{"formula": "cubic Ba2ZrSnO6", "sg": "Fm-3m", "xc": "rigid-ion Morse (force field)", "remark": "doubtful", "enthalpy of mixing ΔH_mix from the I4/mcm end members BaZrO3 and BaSnO3 [meV/atom]": -0.746}